Q: What does SCAN give for GaAlSbAs (I2_12_12_1) (remark: doubtful: it includes the strain energy of another functional's geometry)?
A: The excess enthalpy over a mechanical mixture of P-4m2 GaAlSb2 and P-4m2 GaAlAs2 is 17.35 meV/atom.

Task: estimate the LDA result for Ga2Al2SbAs3 (Fmm2) (remark: doubtful: it includes the strain energy of another functional's geometry).
Answer: excess enthalpy over a mechanical mixture of P-4m2 GaAlSb2 and P-4m2 GaAlAs2 17.34 meV/atom